Simulation summary

cubic diindium trioxide, point defect Zn(In), charge 0, spin 1/2, on the In site with 6 O at a mean 2.19 Å, about C2 symmetry, nucleus: In with 6 O at 2.12 to 2.24 Å, 2.24 Å from the atom with the most spin, mean of 2 alike by HSE06 (remark: a lower, rearranged state exists) -> quadrupole coupling eQVzz/h of ¹¹⁵In 149 MHz, field-gradient asymmetry η 0.70, net spin on the atom (in its Voronoi cell) -0.004 electrons, net s spin on the atom (in its PAW sphere) -0.003 electrons, net p spin on the atom (in its PAW sphere) -0.003 electrons
InGaZnO4 (indium gallium zinc oxide) (No. 10), (V(Zn)–V(Zn)) defect complex, Ga and Zn ordered in rows, charge -1, spin 1/2, about C1 symmetry, nucleus: In with 6 O at 2.07 to 2.30 Å, 3.9 Å from the atom with the most spin by PBEsol on HSE06 geometries -> quadrupole coupling eQVzz/h of ¹¹⁵In -233 MHz, net spin on the atom (in its Voronoi cell) 0.000 electrons